{"compound": "the reaction NH3* + F* → NH2* + HF* on Ir(111)", "method": "harmonic transition-state theory on r2SCAN+rVV10//rev-vdW-DF2", "remark": "the same calculation in rev-vdW-DF2 missed its lab check on barriers; a lower minimum lies just before the saddle", "log10 of the forward rate constant in s⁻¹ (200 °C, per site at unit coverages)": 3.8, "log10 of the forward rate constant in s⁻¹ (300 °C, per site at unit coverages)": 5.4, "log10 of the forward rate constant in s⁻¹ (400 °C, per site at unit coverages)": 6.6}
{"compound": "O loss from adsorbed HCO to give CH* and O* on the Co/Si termination of CoSi(100) in the presence of preadsorbed Si (13.7 atoms nm⁻²)", "system": "A = 1.17 nm²", "method": "harmonic transition-state theory on optB88-vdW//rev-vdW-DF2", "remark": "the same calculation in rev-vdW-DF2 missed its lab check on clean surfaces' barriers; the surface itself rearranges; the barrier may be far too high, as the path may not begin at the reactant's lowest pose", "log10 of the forward rate constant in s⁻¹ (200 °C)": 1.1, "log10 of the forward rate constant in s⁻¹ (300 °C)": 3.2, "log10 of the forward rate constant in s⁻¹ (400 °C)": 4.7}
{"compound": "reaction Ru(C6H6)(chd)* → Ru(chd)* + C6H6* on Ru(0001) precovered with 3.8 NH per nm²", "system": "1.59 nm² cell, chd: 1,3-cyclohexadiene", "method": "harmonic transition-state theory on optB88-vdW//rev-vdW-DF2", "remark": "the same calculation in rev-vdW-DF2 missed its lab check on clean surfaces' barriers; the path may rise further; only an estimate, as no saddle converged; may be too fast, as any rise to the separated fragments isn't counted", "log10 of the forward rate constant in s⁻¹ (200 °C)": 3.4, "log10 of the forward rate constant in s⁻¹ (300 °C)": 5.0, "log10 of the forward rate constant in s⁻¹ (400 °C)": 6.1}
{"compound": "CH3C(C)N(ads) → CH3CC(ads) + N(ads) on the Mo(321) surface", "method": "harmonic transition-state theory on RPBE//rev-vdW-DF2", "log10 of the forward rate constant in s⁻¹ (200 °C)": 1.7, "log10 of the forward rate constant in s⁻¹ (300 °C)": 3.6, "log10 of the forward rate constant in s⁻¹ (400 °C)": 5.0, "log10 of the backward rate constant in s⁻¹ (300 °C, per site at unit coverages)": -2.6}
{"compound": "surface decomposition of SiHCl* to SiH* + Cl* on the Si termination of tetragonal-phase WSi2(112)", "method": "harmonic transition-state theory on optB88-vdW//rev-vdW-DF2", "remark": "the same calculation in rev-vdW-DF2 missed its lab check on barriers", "log10 of the forward rate constant in s⁻¹ (200 °C)": 9.6, "log10 of the forward rate constant in s⁻¹ (300 °C)": 10.0, "log10 of the forward rate constant in s⁻¹ (400 °C)": 10.4}
{"compound": "the reaction CNH2* → CNH* + H* on Si-terminated TiSi(210) (axes b < c < a)", "method": "harmonic transition-state theory on optB88-vdW//rev-vdW-DF2", "remark": "the same calculation in rev-vdW-DF2 missed its lab check on barriers", "log10 of the forward rate constant in s⁻¹ (200 °C)": 3.3, "log10 of the forward rate constant in s⁻¹ (300 °C)": 5.1, "log10 of the forward rate constant in s⁻¹ (400 °C)": 6.4, "log10 of the backward rate constant in s⁻¹ (300 °C, per site at unit coverages)": 6.2}
{"compound": "the reaction NC(O)O* → CO2* + N* on Cu(111)", "method": "harmonic transition-state theory on RPBE//rev-vdW-DF2", "log10 of the forward rate constant in s⁻¹ (200 °C)": 8.9, "log10 of the forward rate constant in s⁻¹ (300 °C)": 9.7, "log10 of the forward rate constant in s⁻¹ (400 °C)": 10.3, "log10 of the backward rate constant in s⁻¹ (300 °C, per site at unit coverages)": 6.6}
{"compound": "reaction Ni(tmeda)Cl2* → Ni(tmeda)Cl* + Cl* on Al/Ni-terminated NiAl(110)", "system": "tmeda: tetramethylethylenediamine", "method": "harmonic transition-state theory on optB88-vdW//rev-vdW-DF2", "remark": "the same calculation in rev-vdW-DF2 missed its lab check on barriers; further bonds break past the saddle", "log10 of the forward rate constant in s⁻¹ (200 °C)": 10.2, "log10 of the forward rate constant in s⁻¹ (300 °C)": 10.7, "log10 of the forward rate constant in s⁻¹ (400 °C)": 11.0, "log10 of the backward rate constant in s⁻¹ (300 °C, per site at unit coverages)": 3.3, "log10 of the reaction probability per collision from the gas (300 °C)": 0.0}
{"compound": "elementary step CNC(CH3)NC* → CNC(CH2)NC* + H* on O-covered Rh(111) with 9.9 preadsorbed O atoms per nm²", "system": "A = 1.01 nm²", "method": "harmonic transition-state theory on rev-vdW-DF2", "remark": "this method missed its lab check on clean surfaces' barriers; the layer rearranges into a higher form than its reference, and a lower one may exist; the search may have missed a lower arrangement of the layer", "log10 of the forward rate constant in s⁻¹ (200 °C)": -10.8, "log10 of the forward rate constant in s⁻¹ (300 °C)": -6.8, "log10 of the forward rate constant in s⁻¹ (400 °C)": -4.0, "log10 of the backward rate constant in s⁻¹ (300 °C, per site at unit coverages)": 3.0}
{"compound": "RhH(PF3)2* + H* → Rh(PF3)2* + H2* step on the (110) surface of RhAl with mixed Al/Rh termination", "method": "harmonic transition-state theory on optB88-vdW//rev-vdW-DF2", "remark": "the same calculation in rev-vdW-DF2 missed its lab check on barriers; a much lower path may exist; only an estimate, as no saddle converged", "log10 of the forward rate constant in s⁻¹ (200 °C, per site at unit coverages)": -5.1, "log10 of the forward rate constant in s⁻¹ (300 °C, per site at unit coverages)": -2.1, "log10 of the forward rate constant in s⁻¹ (400 °C, per site at unit coverages)": 0.0, "log10 of the backward rate constant in s⁻¹ (300 °C, per site at unit coverages)": -0.5}
{"compound": "the reaction SiHBr2* → SiBr2* + H* on Si-terminated TaSi2(10-12)", "method": "harmonic transition-state theory on rev-vdW-DF2", "remark": "this method missed its lab check on barriers", "log10 of the forward rate constant in s⁻¹ (200 °C)": 11.9, "log10 of the forward rate constant in s⁻¹ (300 °C)": 12.2, "log10 of the forward rate constant in s⁻¹ (400 °C)": 12.4, "log10 of the backward rate constant in s⁻¹ (300 °C, per site at unit coverages)": 10.8}
{"compound": "the reaction TiCl4* → TiCl3* + Cl* on Si-terminated C54-TiSi2(111) precovered with 5.9 Cl per nm²", "system": "1.36 nm² cell", "method": "harmonic transition-state theory on RPBE//rev-vdW-DF2", "remark": "the surface itself rearranges; the layer rearranges into a higher form than its reference, and a lower one may exist; may be too fast, as any rise to the separated fragments isn't counted; the reactant is unbound in this method, so this means little", "log10 of the forward rate constant in s⁻¹ (200 °C)": 8.2, "log10 of the forward rate constant in s⁻¹ (300 °C)": 9.0, "log10 of the forward rate constant in s⁻¹ (400 °C)": 9.6}
{"compound": "dissociation of adsorbed Pt(CH2) into adsorbed Pt and CH2 on the Si-terminated (011) surface of PtSi (lattice parameters b < a < c)", "method": "harmonic transition-state theory on RPBE//rev-vdW-DF2", "remark": "the saddle has no imaginary mode on a rigid slab", "log10 of the forward rate constant in s⁻¹ (200 °C)": 6.7, "log10 of the forward rate constant in s⁻¹ (300 °C)": 7.7, "log10 of the forward rate constant in s⁻¹ (400 °C)": 8.4, "log10 of the backward rate constant in s⁻¹ (300 °C, per site at unit coverages)": 11.3}
{"compound": "decomposition of adsorbed Ru(CH3CH(CH2)CH3)F4 into adsorbed RuF4 and adsorbed CH3CH(CH2)CH3 on the Al-terminated (100) surface of RuAl", "method": "harmonic transition-state theory on r2SCAN+rVV10//rev-vdW-DF2", "remark": "the same calculation in rev-vdW-DF2 missed its lab check on barriers; only an estimate, as no saddle converged", "log10 of the forward rate constant in s⁻¹ (200 °C)": -2.3, "log10 of the forward rate constant in s⁻¹ (300 °C)": 0.6, "log10 of the forward rate constant in s⁻¹ (400 °C)": 2.6, "log10 of the backward rate constant in s⁻¹ (300 °C, per site at unit coverages)": -2.0}
{"compound": "reaction Ti(CH3C(CH2)CH3)CpCl2* → TiCpCl2* + CH3C(CH2)CH3* on Al-terminated γ-TiAl(110)", "method": "harmonic transition-state theory on optB88-vdW//rev-vdW-DF2", "remark": "the same calculation in rev-vdW-DF2 missed its lab check on barriers; no saddle, as the path falls straight to the products", "log10 of the forward rate constant in s⁻¹ (200 °C)": 11.7, "log10 of the forward rate constant in s⁻¹ (300 °C)": 12.0, "log10 of the forward rate constant in s⁻¹ (400 °C)": 12.2, "log10 of the backward rate constant in s⁻¹ (300 °C, per site at unit coverages)": 1.9}
{"compound": "HCN(a) → CN(a) + H(a) on Al3Sc(111)-Al/Sc", "method": "harmonic transition-state theory on RPBE//rev-vdW-DF2", "log10 of the forward rate constant in s⁻¹ (200 °C)": 3.7, "log10 of the forward rate constant in s⁻¹ (300 °C)": 5.4, "log10 of the forward rate constant in s⁻¹ (400 °C)": 6.6, "log10 of the reaction probability per collision from the gas (300 °C)": -3.9}
{"compound": "reaction Al(Me-amd)* → Al* + Me-amd* on Al-terminated θ-CuAl2(001)", "system": "Me-amd: N,N'-dimethylacetamidinate", "method": "harmonic transition-state theory on r2SCAN+rVV10//rev-vdW-DF2", "remark": "the same calculation in rev-vdW-DF2 missed its lab check on barriers", "log10 of the forward rate constant in s⁻¹ (200 °C)": 8.8, "log10 of the forward rate constant in s⁻¹ (300 °C)": 9.7, "log10 of the forward rate constant in s⁻¹ (400 °C)": 10.4, "log10 of the backward rate constant in s⁻¹ (300 °C, per site at unit coverages)": 6.4}
{"compound": "Ti(CH2)* ⟶ Ti* + CH2* dissociation on the mixed N/Ti-terminated (100) facet of TiN", "method": "harmonic transition-state theory on r2SCAN+rVV10//rev-vdW-DF2", "remark": "the same calculation in rev-vdW-DF2 missed its lab check on barriers", "log10 of the forward rate constant in s⁻¹ (200 °C)": -10.9, "log10 of the forward rate constant in s⁻¹ (300 °C)": -7.1, "log10 of the forward rate constant in s⁻¹ (400 °C)": -4.3, "log10 of the backward rate constant in s⁻¹ (300 °C, per site at unit coverages)": 10.8}
{"compound": "reaction CO* → C* + O* on Si-terminated CoSi2(111) precovered with 16.1 Si per nm²", "system": "A = 1.12 nm²", "method": "harmonic transition-state theory on RPBE//rev-vdW-DF2", "remark": "the reactant is unbound in this method, so this means little", "log10 of the forward rate constant in s⁻¹ (200 °C)": -8.0, "log10 of the forward rate constant in s⁻¹ (300 °C)": -4.6, "log10 of the forward rate constant in s⁻¹ (400 °C)": -2.2}
{"compound": "CHCHC(ads) → CCHC(ads) + H(ads) on the Ni(111) surface", "method": "harmonic transition-state theory on rev-vdW-DF2", "remark": "this method missed its lab check on barriers", "log10 of the forward rate constant in s⁻¹ (200 °C)": 6.0, "log10 of the forward rate constant in s⁻¹ (300 °C)": 7.2, "log10 of the forward rate constant in s⁻¹ (400 °C)": 8.2, "log10 of the backward rate constant in s⁻¹ (300 °C, per site at unit coverages)": 7.8}
{"compound": "reaction between adsorbed Al(N(CH3)2)3 and adsorbed TiBr4 yielding Al(N(CH3)2)3Br and TiBr3 adsorbates on aluminum-terminated Al3Ti(110)", "method": "harmonic transition-state theory on rev-vdW-DF2", "remark": "this method missed its lab check on barriers; the program warned about an electronic state", "log10 of the forward rate constant in s⁻¹ (200 °C, per site at unit coverages)": 1.0, "log10 of the forward rate constant in s⁻¹ (300 °C, per site at unit coverages)": 3.1, "log10 of the forward rate constant in s⁻¹ (400 °C, per site at unit coverages)": 4.7, "log10 of the backward rate constant in s⁻¹ (300 °C, per site at unit coverages)": 7.9}